According to r2SCAN+rVV10, Br8 Li6 Pd1 in I4/mmm, tetragonal (spin-restricted) has a calculated least direct gap of 0.87 eV.

At the hybrid DFT (HSE06) level, ZnIn2SnSb4 in I-42m shows a calculated least direct gap of 0.41 eV.